Calculated properties

1. monoclinic Al1 As1 In3 N3 [Cm, no. 8]: GGA-PBEsol formation energy -0.2 eV/atom
2. trigonal barium indium aluminum germanide (BaInAlGe2) [P3m1, no. 156]: r2SCAN+SOC formation energy -0.4 eV/atom
3. primitive-mixed CuAu copper zinc tin sulfide: r²SCAN lattice constant a 5.405 Å, lattice constant c 5.424 Å, density 4.604 g/cm³, mean distance to the nearest neighbour 2.320 Å, mean distance from S to its 4 nearest neighbours 2.345 Å [lab value: Cu2ZnSnS4 (kesterite, I-4): density 4.547 g/cm³ (powder, X-ray density, X-ray diffraction)]
4. cubic magnesium ruthenium silver silicide (MgRuAgSi) [F-43m, no. 216]: SCAN volume 14 Å³/atom